First-principles data

Compound, Space group, Theory, Hyperbolic bandwidth [eV], Average interband ε₂ between 800 and 2500 nm
La3Sb2Te, "P-3m1, no. 164", r2SCAN+rVV10, 0.00, 0.48
LaSn4, "Imma, no. 74", r2SCAN meta-GGA, 0.00, 73
Ca2Mg3Ga2, "C2/m, no. 12", r2SCAN meta-GGA, 0.00, 39
Zr6Sn2O, "P4/mnc, no. 128", r2SCAN meta-GGA, 0.00, 44
LaCu2In5, "Immm, no. 71", r2SCAN meta-GGA, 0.00, 51
LaIr4Se8, "R-3m, no. 166", r2SCAN meta-GGA, 0.00, 4.3
Y2ScRh3, "P4/mmm, no. 123", r2SCAN meta-GGA, 0.00, 34
MgTiPt, "P-3m1, no. 164", r2SCAN meta-GGA, 0.00, 40
ordered Mg1.5Zn1.5Ag, "Pmmm, no. 47", r2SCAN meta-GGA, 0.00, 43
Ti5Co, "Cmcm, no. 63", r2SCAN meta-GGA, 0.00, 49
LaAu2In, "P63/mmc, no. 194", r2SCAN meta-GGA, 0.00, 33
Au4InGe, "C2/m, no. 12", r2SCAN meta-GGA, 0.00, 57